Computed values

| crystal | case | theory | remark | Rice-Wang change in the work of separation per solute atom (negative if embrittling) (solute at its most stable site on either fracture surface) [eV] |
|---|---|---|---|---|
| Zn impurity at the Σ5 (210)[001] symmetric tilt grain boundary in face-centered cubic Cu | solute concentration at the boundary of 1 atom/0.86 nm² | DFT-PBEsol | only its sign in r2SCAN was checked against measurements | -0.20 |